## free-standing (111) slab of polar orthorhombic (Pca21) ZrO2 with 6 cation layers, polar c axis, 1 OH⁻ and 1 H⁺ on the positive and negative faces respectively, doping 2 Gd_Zr and 1 O vacancy per 46 Å², dopants at the positive-face surface cation layer
LDA on r2SCAN+rVV10 geometries results
remark: the same calculation in r2SCAN+rVV10 missed its lab check; includes a lasting rearrangement of the host; the doped film is only metastable with the dopants in the middle
segregation energy from the film's middle (negative if favorable): -0.972 eV per Gd